Crystal & Space group & System & Functional & Remark & Formation energy [eV/atom] \\
\hline
GaAl$_{2}$As$_{2}$Sb & Cm & - & WC & doubtful: it includes the strain energy of another functional's geometry & -0.3 \\
Mg2SnSe6Te & - & sheet & r²SCAN+D3(BJ) & doubtful: it includes the strain energy of another functional's geometry & -0.5 \\